{"compound": "amorphous In-Zn-O with In:Zn = 2:1", "system": "In atom (neighbours O at 2.08, 2.14, 2.14, 2.19, 2.26 and 2.33 Å; nearest metal Zn at 3.04 Å; 3.87 Å from the defect) at an O vacancy with one H 3.1 Å away (charge 0; as H on metal; the missing O was bonded to 3 In and 1 Zn; the metals nearest to the vacant site are In at 1.8 Å, In at 2.2 Å, In at 2.2 Å, In at 3.4 Å and In at 3.5 Å)", "method": "HSE06 on r²SCAN geometries", "remark": "not checked against measurements; a learned potential made the glass; the structure isn't a minimum in HSE06; this method's Ga and In couplings were 30 to 70% too small in two measured radicals; the isotropic part lacks core polarization; this form is never the stable one in HSE06", "isotropic hyperfine parameter a for In-115 [MHz]": -30.9, "weakest principal hyperfine coupling to the indium-115 nucleus [MHz]": -30.4, "principal value of A(¹¹⁵In) with the second-largest magnitude [MHz]": -30.9, "largest-magnitude principal value of the ¹¹⁵In hyperfine tensor [MHz]": -31.4}
{"compound": "InGaZnO4 in the amorphous state", "system": "In atom (neighbours O at 2.05, 2.12, 2.14, 2.28 and 2.36 Å; H at 1.99 Å; nearest metal Zn at 2.94 Å; 1.99 Å from the defect) at an O vacancy holding one H (charge 0; as H on metal; the missing O was bonded to 3 In and 1 Zn; nearest metals Zn at 1.8 Å, In at 2.2 Å, In at 2.4 Å, In at 2.4 Å and Ga at 3.7 Å)", "method": "HSE06 on r²SCAN geometries", "remark": "not checked against measurements; a learned potential made the glass; it may ionize in a larger cell; this method's Ga and In couplings were 30 to 70% too small in two measured radicals; the isotropic part lacks core polarization; this form is never the stable one in HSE06", "isotropic hyperfine parameter a for In-115 [MHz]": 564, "weakest principal hyperfine coupling to the indium-115 nucleus [MHz]": 542, "principal value of A(¹¹⁵In) with the second-largest magnitude [MHz]": 543, "largest-magnitude principal value of the ¹¹⁵In hyperfine tensor [MHz]": 608}
{"compound": "amorphous In-Ga-Zn oxide (In:Ga:Zn = 3:2:1)", "system": "In atom (neighbours O at 2.03, 2.04, 2.17, 2.22, 2.33 and 2.48 Å; nearest metal In at 3.07 Å; 4.85 Å from the defect) at an O vacancy holding one H (charge 0; as H on metal; the missing O was bonded to 2 In, 1 Ga and 1 Zn; nearest metals Zn at 1.9 Å, Ga at 2.0 Å, In at 2.5 Å, In at 3.0 Å and In at 3.6 Å)", "method": "r2SCAN", "remark": "not checked against measurements; a learned potential made the glass; it may ionize in a larger cell; this method's Ga and In couplings were 30 to 70% too small in two measured radicals; the isotropic part lacks core polarization; this form is never the stable one in HSE06", "isotropic hyperfine parameter a for In-115 [MHz]": 218, "weakest principal hyperfine coupling to the indium-115 nucleus [MHz]": 216, "principal value of A(¹¹⁵In) with the second-largest magnitude [MHz]": 217, "largest-magnitude principal value of the ¹¹⁵In hyperfine tensor [MHz]": 221}
{"compound": "amorphous In-Ga-Zn oxide (In:Ga:Zn = 2:1:2)", "system": "In atom (neighbours O at 2.08, 2.13, 2.16, 2.17 and 2.19 Å; nearest metal Ga at 3.07 Å; 2.22 Å from the defect) at an O vacancy with one H 3.3 Å away (charge 0; as H on metal; the missing O was bonded to 1 In, 1 Ga and 1 Zn; the metals nearest to the vacant site are In at 1.7 Å, Zn at 2.1 Å, In at 2.2 Å, Ga at 3.4 Å and In at 3.5 Å)", "method": "HSE06 on r²SCAN geometries", "remark": "not checked against measurements; a learned potential made the glass; this method's Ga and In couplings were 30 to 70% too small in two measured radicals; the isotropic part lacks core polarization; this form is never the stable one in HSE06", "isotropic hyperfine parameter a for In-115 [MHz]": 353, "weakest principal hyperfine coupling to the indium-115 nucleus [MHz]": 326, "principal value of A(¹¹⁵In) with the second-largest magnitude [MHz]": 328, "largest-magnitude principal value of the ¹¹⁵In hyperfine tensor [MHz]": 404}
{"compound": "amorphous InGaZnO_x (In/Ga/Zn molar ratio 2/3/1)", "system": "In atom (neighbours O at 2.09, 2.14, 2.15, 2.17 and 2.17 Å; nearest metal Zn at 3.09 Å; 6.31 Å from the defect) at an O vacancy holding one H (charge 0; as H on metal; the missing O was bonded to 1 In and 2 Ga; nearest metals Ga at 1.8 Å, Ga at 2.0 Å, In at 2.5 Å, In at 2.6 Å and Ga at 3.5 Å)", "method": "HSE06 on r²SCAN geometries", "remark": "not checked against measurements; a learned potential made the glass; it may ionize in a larger cell; this method's Ga and In couplings were 30 to 70% too small in two measured radicals; the isotropic part lacks core polarization; this form is never the stable one in HSE06", "isotropic hyperfine parameter a for In-115 [MHz]": 185, "weakest principal hyperfine coupling to the indium-115 nucleus [MHz]": 184, "principal value of A(¹¹⁵In) with the second-largest magnitude [MHz]": 184, "largest-magnitude principal value of the ¹¹⁵In hyperfine tensor [MHz]": 187}
{"compound": "amorphous InGaZnO_x (In/Ga/Zn molar ratio 1/2/1)", "system": "In atom (neighbours O at 2.13, 2.15, 2.16, 2.19, 2.20 and 2.26 Å; nearest metal Zn at 2.90 Å; 5.13 Å from the defect) at an O vacancy with one H 3.8 Å away (charge 0; as H on metal; the missing O was bonded to 1 In and 2 Ga; the metals nearest to the vacant site are In at 1.5 Å, Ga at 1.8 Å, Zn at 2.3 Å, Ga at 2.8 Å and Zn at 3.7 Å)", "method": "LAK on r²SCAN geometries", "remark": "not checked against measurements; a learned potential made the glass; the isotropic part lacks core polarization; this form is never the stable one in HSE06", "isotropic hyperfine parameter a for In-115 [MHz]": 40.4, "weakest principal hyperfine coupling to the indium-115 nucleus [MHz]": 37.6, "principal value of A(¹¹⁵In) with the second-largest magnitude [MHz]": 37.7, "largest-magnitude principal value of the ¹¹⁵In hyperfine tensor [MHz]": 45.8}
{"compound": "amorphous InGaZnO_x (In/Ga/Zn molar ratio 1/1/2)", "system": "In atom (neighbours O at 2.03, 2.10, 2.11 and 2.17 Å; nearest metal Ga at 2.65 Å; 2.31 Å from the defect) at an O vacancy holding one H (charge 0; as H on metal; the missing O was bonded to 1 In and 2 Zn; nearest metals Zn at 1.7 Å, Zn at 2.0 Å, In at 2.3 Å, Zn at 3.0 Å and Zn at 3.1 Å)", "method": "LAK on r²SCAN geometries", "remark": "not checked against measurements; a learned potential made the glass; the isotropic part lacks core polarization; this form is never the stable one in HSE06", "isotropic hyperfine parameter a for In-115 [MHz]": 1482, "weakest principal hyperfine coupling to the indium-115 nucleus [MHz]": 1400, "principal value of A(¹¹⁵In) with the second-largest magnitude [MHz]": 1406, "largest-magnitude principal value of the ¹¹⁵In hyperfine tensor [MHz]": 1639}
{"compound": "amorphous In-Ga-O with In:Ga = 1:5", "system": "In atom (neighbours O at 2.13, 2.13, 2.13, 2.14, 2.25 and 2.35 Å; nearest metal Ga at 3.15 Å; 4.86 Å from the defect) at an O vacancy holding one H (charge 0; as H on metal; the missing O was bonded to 1 In and 2 Ga; nearest metals Ga at 1.7 Å, In at 1.9 Å, Ga at 2.3 Å, Ga at 3.3 Å and In at 3.4 Å)", "method": "r2SCAN", "remark": "not checked against measurements; a learned potential made the glass; this method's Ga and In couplings were 30 to 70% too small in two measured radicals; the isotropic part lacks core polarization; this form is never the stable one in HSE06", "isotropic hyperfine parameter a for In-115 [MHz]": 112, "weakest principal hyperfine coupling to the indium-115 nucleus [MHz]": 110, "principal value of A(¹¹⁵In) with the second-largest magnitude [MHz]": 110, "largest-magnitude principal value of the ¹¹⁵In hyperfine tensor [MHz]": 118}
{"compound": "amorphous InGaZnO_x (In/Ga/Zn molar ratio 4/1/1)", "system": "In atom (neighbours O at 2.12, 2.14, 2.18, 2.21 and 2.25 Å; nearest metal In at 3.27 Å; 4.9 Å from the defect) at an O vacancy (charge +1; the missing O was bonded to 2 In, 1 Ga and 1 Zn; nearest metals Zn at 1.9 Å, Ga at 2.0 Å, In at 2.5 Å, In at 2.7 Å and Ga at 3.2 Å)", "method": "HSE06 on r²SCAN geometries", "remark": "not checked against measurements; a learned potential made the glass; the structure isn't a minimum in HSE06; this method's Ga and In couplings were 30 to 70% too small in two measured radicals; the isotropic part lacks core polarization; this form is never the stable one in HSE06", "isotropic hyperfine parameter a for In-115 [MHz]": 33.5, "weakest principal hyperfine coupling to the indium-115 nucleus [MHz]": 31.2, "principal value of A(¹¹⁵In) with the second-largest magnitude [MHz]": 31.6, "largest-magnitude principal value of the ¹¹⁵In hyperfine tensor [MHz]": 37.5}
{"compound": "amorphous InGaZnO_x (In/Ga/Zn molar ratio 3/1/1)", "system": "In atom (neighbours O at 2.05, 2.21 and 2.24 Å; H at 1.85 Å; nearest metal Ga at 3.03 Å; 1.69 Å from the defect) at an O vacancy with one H 2.2 Å away (charge 0; as H on metal; the missing O was bonded to 2 In and 1 Ga; the metals nearest to the vacant site are In at 1.7 Å, Ga at 1.9 Å, In at 2.9 Å, Zn at 3.2 Å and In at 3.4 Å)", "method": "r2SCAN", "remark": "not checked against measurements; a learned potential made the glass; it may ionize in a larger cell; this method's Ga and In couplings were 30 to 70% too small in two measured radicals; the isotropic part lacks core polarization; this form is never the stable one in HSE06", "isotropic hyperfine parameter a for In-115 [MHz]": 1090, "weakest principal hyperfine coupling to the indium-115 nucleus [MHz]": 1037, "principal value of A(¹¹⁵In) with the second-largest magnitude [MHz]": 1047, "largest-magnitude principal value of the ¹¹⁵In hyperfine tensor [MHz]": 1185}
{"compound": "amorphous In-Ga-O with In:Ga = 3:1", "system": "In atom (neighbours O at 2.09, 2.11, 2.17 and 2.21 Å; H at 1.86 Å; nearest metal Ga at 3.40 Å; 1.86 Å from the defect) at an O vacancy with one H 2.6 Å away (charge 0; as H on metal; the missing O was bonded to 2 In and 1 Ga; the metals nearest to the vacant site are Ga at 1.9 Å, In at 2.3 Å, In at 2.3 Å, Ga at 3.0 Å and In at 3.4 Å)", "method": "r2SCAN", "remark": "not checked against measurements; a learned potential made the glass; this method's Ga and In couplings were 30 to 70% too small in two measured radicals; the isotropic part lacks core polarization; this form is never the stable one in HSE06", "isotropic hyperfine parameter a for In-115 [MHz]": -131, "weakest principal hyperfine coupling to the indium-115 nucleus [MHz]": -119, "principal value of A(¹¹⁵In) with the second-largest magnitude [MHz]": -135, "largest-magnitude principal value of the ¹¹⁵In hyperfine tensor [MHz]": -138}
{"compound": "amorphous In-Ga-O with In:Ga = 1:2", "system": "In atom (neighbours O at 2.12, 2.13, 2.15, 2.15, 2.31 and 2.33 Å; nearest metal Ga at 3.11 Å; 4.89 Å from the defect) at an O vacancy (charge +1; the missing O was bonded to 1 In and 2 Ga; nearest metals Ga at 1.6 Å, In at 1.8 Å, Ga at 2.6 Å, Ga at 3.3 Å and In at 3.4 Å)", "method": "r2SCAN", "remark": "not checked against measurements; a learned potential made the glass; this method's Ga and In couplings were 30 to 70% too small in two measured radicals; the isotropic part lacks core polarization; this form is never the stable one in HSE06", "isotropic hyperfine parameter a for In-115 [MHz]": 41.7, "weakest principal hyperfine coupling to the indium-115 nucleus [MHz]": 39.8, "principal value of A(¹¹⁵In) with the second-largest magnitude [MHz]": 40.2, "largest-magnitude principal value of the ¹¹⁵In hyperfine tensor [MHz]": 45.1}
{"compound": "amorphous In-Zn-O with In:Zn = 1:2", "system": "In atom (neighbours O at 2.05, 2.05, 2.14, 2.19 and 2.35 Å; nearest metal Zn at 2.84 Å; 4.97 Å from the defect) at an O vacancy with one H 3.9 Å away (charge 0; as H on metal; the missing O was bonded to 1 In and 3 Zn; the metals nearest to the vacant site are In at 1.9 Å, Zn at 1.9 Å, In at 2.4 Å, In at 2.6 Å and Zn at 3.2 Å)", "method": "LAK on r²SCAN geometries", "remark": "not checked against measurements; a learned potential made the glass; it may ionize in a larger cell; the isotropic part lacks core polarization; this form is never the stable one in HSE06", "isotropic hyperfine parameter a for In-115 [MHz]": 31.8, "weakest principal hyperfine coupling to the indium-115 nucleus [MHz]": 29.9, "principal value of A(¹¹⁵In) with the second-largest magnitude [MHz]": 30.2, "largest-magnitude principal value of the ¹¹⁵In hyperfine tensor [MHz]": 35.2}
{"compound": "amorphous In-Zn oxide (In:Zn = 1:5)", "system": "In atom (neighbours O at 2.07, 2.08, 2.13, 2.14 and 2.18 Å; nearest metal Zn at 2.82 Å; 5.03 Å from the defect) at an O vacancy holding one H (charge 0; as H on metal; the missing O was bonded to 2 In and 1 Zn; nearest metals Zn at 2.0 Å, In at 2.1 Å, In at 2.6 Å, Zn at 2.8 Å and Zn at 3.0 Å)", "method": "r2SCAN", "remark": "not checked against measurements; a learned potential made the glass; it may ionize in a larger cell; this method's Ga and In couplings were 30 to 70% too small in two measured radicals; the isotropic part lacks core polarization; this form is never the stable one in HSE06", "isotropic hyperfine parameter a for In-115 [MHz]": 99.0, "weakest principal hyperfine coupling to the indium-115 nucleus [MHz]": 95.0, "principal value of A(¹¹⁵In) with the second-largest magnitude [MHz]": 96.0, "largest-magnitude principal value of the ¹¹⁵In hyperfine tensor [MHz]": 105}
{"compound": "amorphous In-Ga-Zn oxide (In:Ga:Zn = 4:2:3)", "system": "In atom (neighbours O at 2.00, 2.05, 2.07 and 2.08 Å; nearest metal Ga at 3.17 Å; 2.9 Å from the defect) at an O vacancy holding one H (charge 0; as H on metal; the missing O was bonded to 2 In and 1 Zn; nearest metals Zn at 1.9 Å, In at 1.9 Å, In at 2.9 Å, In at 2.9 Å and Ga at 3.2 Å)", "method": "HSE06 on r²SCAN geometries", "remark": "not checked against measurements; a learned potential made the glass; this method's Ga and In couplings were 30 to 70% too small in two measured radicals; the isotropic part lacks core polarization; this form is never the stable one in HSE06", "isotropic hyperfine parameter a for In-115 [MHz]": -26.3, "weakest principal hyperfine coupling to the indium-115 nucleus [MHz]": -25.6, "principal value of A(¹¹⁵In) with the second-largest magnitude [MHz]": -25.7, "largest-magnitude principal value of the ¹¹⁵In hyperfine tensor [MHz]": -27.7}